Simulation summary

Q: What does GLLB-SC give for C2SiTi (space group P6_3mc) (-1.5% [1-100] uniaxial strain)?
A: The average electron effective mass is 0.50 m₀.

Task: estimate the WC result for HfO6Sr2Zr (space group P4/mmm).
Answer: average electron effective mass 0.47 m₀

Task: estimate the DFT (PBE) result for cubic lanthanum aluminum oxide (space group Pm-3m) (biaxially strained by +0.8% in the (001) plane).
Answer: average electron effective mass 0.56 m₀

Task: estimate the DFT (PBE) result for a two-dimensional crystal of ordered CdS0.5Se0.5 (remark: doubtful: the gap is so narrow that the bands may be inverted).
Answer: average electron effective mass 0.43 m₀

Task: estimate the DFT (PBEsol) result for chalcopyrite-type zinc germanium diphosphide (+0.5% [001] uniaxial strain).
Answer: average electron effective mass 0.35 m₀

Q: What does RPBE+D3 give for AsBeK4P (space group R3m) ([1-100], [0001] shear strain component = +3.38%)?
A: The average electron effective mass is 0.30 m₀.

Task: estimate the r2SCAN meta-GGA result for matlockite (PbFCl) (space group P4/nmm) (at 4 GPa).
Answer: average electron effective mass 0.41 m₀

Task: estimate the r2SCAN meta-GGA result for Bi4BrO4P (space group C2/m).
Answer: average electron effective mass 0.19 m₀

Q: What does DFT (PBEsol) give for CdMgSSe (space group P3m1) (biaxially strained by +1.5% in the (11-20) plane)?
A: The average electron effective mass is 0.16 m₀.

Q: What does DFT (PBEsol) give for zinc-blende aluminium arsenide (-0.75% [111] uniaxial strain) (remark: doubtful: the result may have an error that comes from the set-up or the analysis)?
A: The average electron effective mass is 0.31 m₀.
Experimentally, unstrained AlAs (zincblende, F-43m) has an electron mass of 0.35 m_e (300 K).

Task: estimate the r2SCAN meta-GGA result for GeLi4Mg2O8Si (space group Pm).
Answer: average electron effective mass 0.48 m₀

Q: What does DFT (PBE) give for ZrMoO5 (space group Pm) (+1% biaxial strain in the (010) plane) (remark: doubtful)?
A: The average electron effective mass is 0.80 m₀.

Task: estimate the DFT (PBE) result for ordered Ga0.875Al0.125N (space group Cm).
Answer: average electron effective mass 0.18 m₀

Q: What does revPBE give for CaO6SrZr2 (space group Imm2)?
A: The average electron effective mass is 0.74 m₀.

Q: What does GLLB-SC give for β-trilithium antimonide (biaxially strained by -1.2% in the (111) plane)?
A: The average electron effective mass is 0.36 m₀.

Q: What does DFT (PBE) give for PbCdS2 (space group Cm)?
A: The average electron effective mass is 0.66 m₀.

Q: What does rev-vdW-DF2 give for Ge2N4Sn (space group R3m)?
A: The average electron effective mass is 0.15 m₀.

Task: estimate the r2SCAN meta-GGA result for Sc4Al3N7 (space group R-3m) (-4.5% biaxial strain in the (0001) plane, other dimensions held).
Answer: average electron effective mass 0.35 m₀

Q: What does DFT (PBE) give for GeN4Si2 (space group Pm) ([010], [100] shear strain component = +1.5%)?
A: The average electron effective mass is 0.41 m₀.

Task: estimate the GLLB-SC result for GeSiN2O (space group P21) (+3% biaxial strain in the (100) plane).
Answer: average electron effective mass 0.42 m₀

Task: estimate the r²SCAN+rVV10 result for MgO2Sn (space group P4mm).
Answer: average electron effective mass 0.50 m₀

Q: What does PW91 give for a two-dimensional crystal of CdI2 (cadmium diiodide) (strained +1% along both in-plane axes)?
A: The average electron effective mass is 0.51 m₀.

Q: What does DFT-LDA give for SnSiC2 (space group P63mc)?
A: The average electron effective mass is 0.36 m₀.

Task: estimate the DFT (PBEsol) result for AgNbS3 (space group R3c) (remark: doubtful: the gap is so narrow that the bands may be inverted).
Answer: average electron effective mass 0.43 m₀